First-principles data

Crystal  System  Method  Remark  Isotropic ²⁷Al hyperfine coupling a [MHz]  Axial ²⁷Al hyperfine coupling b (A∥ = a + 2b) [MHz]
aluminum nitride (AlN)  O atom occupying a N lattice site adjacent to a missing N atom, charge +1, spin 1/2, about Cs symmetry, nucleus: Al with 2 N at 1.88 Å and 1 O at 1.99 Å, with the most spin  DD-PBE0 on HSE06 geometries  the isotropic part lacks core polarization  410  20.5